Computed values

[bond-order (force field)] zinc-blende CdTe in F-43m, +0.5% biaxial strain in the (001) plane: total energy per atom referenced to zero strain = 0.253 meV per atom, average in-plane stress (tensile positive) = 0.238 GPa
[r2SCAN+D3(BJ)] H2CdO2 in P-3m1, -2.4% biaxial strain in the (0001) plane: total energy per atom referenced to zero strain = 5.898 meV per atom, average in-plane stress (tensile positive) = -3.905 GPa
[PBEsol] rhombohedral HfSiC2 in R3m, rhombohedral, -2% uniaxial strain along [0001]: total energy per atom referenced to zero strain = 5.407 meV per atom, uniaxial stress (tension positive) = -6.422 GPa
[rigid-ion Morse (force field)] cuprite (Cu2O), -1.5% biaxial strain in the (001) plane, other dimensions held: total energy per atom referenced to zero strain = 4.228 meV per atom, average in-plane stress (tensile positive) = -3.629 GPa